r²SCAN+rVV10 predicts that Tl2Sr3O4 (space group P-3m1) has a shear modulus of 30 GPa and a Young's modulus of 75 GPa.
r²SCAN+U predicts that Ba2NiIrO6 (space group P-6m2) has a shear modulus of 45 GPa and a Young's modulus of 115 GPa.
r²SCAN predicts that β-In2Se3 (space group R-3m) has a shear modulus of 16 GPa and a Young's modulus of 39 GPa.
r²SCAN+rVV10 gives TiGe2F8 (space group P21/c) a shear modulus of 18 GPa and a Young's modulus of 46 GPa.
r²SCAN predicts that PaCu2Si2 (space group I4/mmm) has a shear modulus of 66 GPa and a Young's modulus of 170 GPa.
r²SCAN+rVV10 gives Ca4GeI4 (space group C2/m) a shear modulus of 15 GPa and a Young's modulus of 37 GPa.
r²SCAN+rVV10 gives In3SbAsP (space group Cm) a shear modulus of 28 GPa and a Young's modulus of 72 GPa.
r²SCAN predicts that Nb2Mn2FeSi (space group C2/m) has a shear modulus of 121 GPa and a Young's modulus of 298 GPa.
r²SCAN gives La3NiInS7 (space group P6_3) a shear modulus of 28 GPa and a Young's modulus of 71 GPa.
r²SCAN gives Sc2Tc3Si (space group P6_3/mmc) a shear modulus of 59 GPa and a Young's modulus of 160 GPa.
r²SCAN gives PdBi3 (space group P2/c) a shear modulus of 15 GPa and a Young's modulus of 42 GPa.
r²SCAN+rVV10 predicts that Ca9(HTe)(OH)17 (space group Cm) has a shear modulus of 15 GPa and a Young's modulus of 38 GPa.